Simulation summary

Formula & Space group & Case & Functional & Result \\
\hline
SrMg4 & I4/m & - & BLYP & DOS within ~0.2 eV of EF 0.517 states/eV per atom \\
ScCoGe(101̄0) surface & P6̄2m & film 22.0 angstroms in thickness & HSE06 & DOS within ~0.2 eV of EF 0.356 states/eV per atom \\
Ir₄Co(110) surface & I4/m & film 8.4 angstroms in thickness & PBEsol & DOS within ~0.2 eV of EF 1.341 states/eV per atom; spin polarization near the Fermi level -21.33 %; maximum local spin moment 1.304 μB \\
Zr₂O(001) surface & P4₂/mnm & film 8.1 angstroms in thickness & HSE06 & DOS within ~0.2 eV of EF 0.682 states/eV per atom \\
V2PdAgS4 & P-3m1 & - & PBEsol & DOS within ~0.2 eV of EF 0.373 states/eV per atom; G_VRH 49.85 GPa; isotropic Young's modulus in the Voigt–Reuss–Hill (VRH) scheme 130.9 GPa; C11 177.4 GPa; C12 50.80 GPa; C13 67.12 GPa \\
TiTaFeCo(110) surface & F4̄3m & film 8.4 angstroms in thickness & LDA & DOS within ~0.2 eV of EF 1.032 states/eV per atom; maximum local spin moment 0.002 μB \\
IrCo2Al & - & (110) film, about 7 Å thick & PBEsol & DOS within ~0.2 eV of EF 1.296 states/eV per atom; spin polarization near the Fermi level -14.40 %; maximum local spin moment 0.658 μB \\
Pd₂AuCu₂ & - & (001)-oriented film, thickness ≈ 9 Å, indexed as {110} in the underlying tetragonal cell, Ni substituted for the outermost Pd & HSE06 & DOS within ~0.2 eV of EF 0.305 states/eV per atom; spin polarization near the Fermi level -6.64 %; maximum local spin moment 1.005 μB \\
Pd₈Au₃(100) surface & C2/m & film 8.5 angstroms in thickness & SG4 & DOS within ~0.2 eV of EF 1.600 states/eV per atom \\
HfZrTa₂Si₂ & I4mm & - & r2SCAN+SOC & DOS within ~0.2 eV of EF 0.445 states/eV per atom \\
Ti₃MoCu₂(110) surface & P4/mmm & film 6.7 angstroms in thickness & PBEsol & DOS within ~0.2 eV of EF 1.296 states/eV per atom \\
Mn₂AlO₆ & - & (101̄0)-oriented film, roughly 8 angstroms thick, using the ordered phase's crystallographic axes, outermost manganese atoms replaced by iron & EV93 & DOS within ~0.2 eV of EF 0.449 states/eV per atom; spin polarization near the Fermi level 76.01 %; maximum local spin moment 2.546 μB \\
Y₄Co₄Ga(010) surface & C2/m & film 6.0 angstroms in thickness & HSE06 & DOS within ~0.2 eV of EF 0.420 states/eV per atom; spin polarization near the Fermi level 1.07 %; maximum local spin moment 1.928 μB \\
HfTi2VO8 & - & (001) film, about 10 Å thick (on the ordered crystal's own axes) & PBEsol & DOS within ~0.2 eV of EF 0.275 states/eV per atom; spin polarization near the Fermi level 98.22 %; maximum local spin moment 0.659 μB \\
CuZnOS & P3m1 & - & PBEsol+U & DOS within ~0.2 eV of EF 0.381 states/eV per atom; average Fermi velocity 4.025 10⁵ m/s \\
Ta3V3Rh2 & R32 & (10-10) surface, 10.0 Å film & HSE06 & DOS within ~0.2 eV of EF 0.679 states/eV per atom \\